| Formula | Symmetry | System | Theory | Remark | Result | measured |
|---|---|---|---|---|---|---|
| zinc-blende MgSe | - | magnesium-site chromium (Cr_Mg), 12.5% Cr-doped | hybrid DFT (HSE06) | doubtful: differences from other cells or methods may come from unequal k-meshes, smearings or other settings | computed largest energy gap near the Fermi level 0.966 eV; computed HOMO-LUMO gap 0.966 eV | undoped MgSe (zinc blende, F-43m): band gap = 4.05 eV (300 K) |
| Ba2N2At | C2/c | (010) surface, thickness t = 6.6 Å | DFT-PBEsol | - | surface energy per unit area 0.41 J/m² | - |